With r²SCAN+U, we obtain for a disordered solid solution of Ni₀.₃₇₅Mg₀.₆₂₅TiO₃ [R3̄] a net spin magnetization of 0.00 Bohr magnetons per atom. With r²SCAN+rVV10, we obtain for a disordered solid solution of Mg₀.₇₅Mn₀.₂₅Se [P6₃mc] a net spin magnetization of 0.00 Bohr magnetons per atom. With r2SCAN, we obtain for a disordered solid solution of Cu₂Cd₀.₇₅Mn₀.₂₅SnS₄ [I4̄2m] a net spin magnetization of 0.00 Bohr magnetons per atom. Calculations on a random alloy of Mg0.875Cr0.125O [Fm-3m] with r2SCAN yield a net spin magnetization of 0.00 Bohr magnetons per atom. Calculations on a disordered solid solution of VInO₃ [C2/c] with r²SCAN+U yield a net spin magnetization of 0.00 Bohr magnetons per atom. With r2SCAN, we obtain for a disordered solid solution of Zn₀.₇₅Mn₀.₂₅S [F4̄3m] a net spin magnetization of 0.00 Bohr magnetons per atom and a (V − V_Vegard)/V_Vegard of 0.3 %. With r²SCAN+U, we obtain for a disordered solid solution of (V₀.₂₅Cr₀.₇₅)₂O₃ [R3̄c] a net spin magnetization of 0.00 Bohr magnetons per atom. With r²SCAN+rVV10, we obtain for a disordered solid solution of Cd₀.₂₅Mn₀.₇₅Se [F4̄3m] a net spin magnetization of 0.00 Bohr magnetons per atom and a (V − V_Vegard)/V_Vegard of 0.1 %.